r²SCAN+rVV10 run on initially clean (100) surface of cubic TaN after 5.2 N per nm² were each replaced by 2 O, lateral cell area of 0.77 nm² (remark: a rebuilt layer, which a real surface needn't reach; the slab may be too thin; the starting surface has a lower form) finished: q_O from Bader charge analysis, averaged over added O with 2 Ta in the first coordination shell = -1.17 e, d_O-Ta (avg.), added O bound to 2 Ta = 1.935 Å